{"compound": "the Mo vacancy on Mo/Si-terminated C11b MoSi2(103)", "system": "ideal cut", "method": "r²SCAN", "remark": "this method missed its lab check on pure metals' adatoms; may include the magnetism of the slab's underside; uses lower magnetic states in which it wasn't relaxed; this ideal face wouldn't be stable in equilibrium", "migration barrier (along [010]) [eV]": 2.43, "migration barrier counted from the lowest metastable state on its path (along [010]) [eV]": 1.85}
{"compound": "α-quartz SiO2", "space_group": "P3_221, trigonal", "system": "S-for-O substitution neighboring a Sn-for-Si substitution, total magnetic moment 1 μB for q = +3 and 0 μB for q = +2, metastable configuration at q = +2", "method": "r²SCAN", "remark": "it has rearranged away from the named sites; one charge is never the lowest (negative U); an unsure charge correction; such values missed their lab check", "relaxation energy (charge +3, from the geometry of charge +2) [eV]": 1.40, "Huang Rhys factor (charge +3, from the geometry of charge +2)": 51, "effective phonon energy (charge +3, along the +3/+2 configuration coordinate) [meV]": 22, "relaxation energy (charge +2, from the geometry of charge +3) [eV]": 1.40, "Huang Rhys factor (charge +2, from the geometry of charge +3)": 51, "effective phonon energy (charge +2, along the +3/+2 configuration coordinate) [meV]": 22}